Calculations on a silicon–carbon divacancy (V_Si–V_C) in 3C-SiC (F-43m, cubic) (3C polytype, charge 0, spin 1, about C3v symmetry, nucleus: C with 4 Si at 1.88 to 1.91 Å, 2.98 Å from the atom with the most spin, mean of 3 alike) with r2SCAN on HSE06 geometries (remark: in a test radical the isotropic part was over 25% off the all-electron value) yield an isotropic ¹³C hyperfine coupling constant of 6.15 MHz and a ¹³C anisotropic hyperfine parameter b (A∥ = a + 2b) of 1.47 MHz.
With HSE, we obtain for an interstitial N atom (N_i) in diamond (C) (charge 0, spin 1/2, about C2v symmetry, nucleus: C with 1 N at 1.38 Å and 3 C at 1.49 to 1.60 Å, 2.17 Å from the atom with the most spin, mean of 2 alike) an isotropic ¹³C hyperfine coupling constant of 59.0 MHz, a ¹³C anisotropic hyperfine parameter b (A∥ = a + 2b) of 5.16 MHz, an atomic spin population (Voronoi partitioning) of 0.036 electrons, a s-orbital spin population in the atom's PAW sphere of 0.008 electrons and a p-projected spin magnetization within the atom's PAW sphere of 0.022 electrons.
Calculations on the H-C pair (H_i–C_O) in quartz (SiO2) (P3_221, trigonal) (charge 0, spin 1/2, about C1 symmetry, nucleus: C with 1 H at 1.08 Å and 2 Si at 1.80 Å, part of the defect and with the most spin) with r2SCAN on HSE06 geometries (remark: in a test radical the isotropic part was over 25% off the all-electron value) yield an isotropic ¹³C hyperfine coupling constant of 117 MHz and a ¹³C anisotropic hyperfine parameter b (A∥ = a + 2b) of 73.5 MHz.
With r2SCAN on HSE06 geometries, we obtain for C on N's site next to interstitial O in β-Si3N4 (P63/m) (charge 0, spin 1/2, on the N site with 3 Si at a mean 1.74 Å, about Cs symmetry, nucleus: C with 1 O at 1.37 Å and 3 Si at 1.85 to 1.89 Å, part of the defect, 1.37 Å from the atom with the most spin) (remark: in a test radical the isotropic part was over 25% off the all-electron value) an isotropic ¹³C hyperfine coupling constant of -12.4 MHz and a ¹³C anisotropic hyperfine parameter b (A∥ = a + 2b) of 14.1 MHz.
With PBEsol on HSE06 geometries, we obtain for the C-As pair (C_i–As_Si) in diamond cubic Si (Fd-3m, cubic) (charge 0, spin 1/2, about Cs symmetry, nucleus: C with 2 Si at 1.85 to 1.86 Å and 1 As at 1.90 Å, part of the defect and with the most spin) (remark: sensitive to the k-mesh) an isotropic ¹³C hyperfine coupling constant of 34.8 MHz, a ¹³C anisotropic hyperfine parameter b (A∥ = a + 2b) of 31.9 MHz and an atomic spin population (Voronoi partitioning) of 0.367 electrons.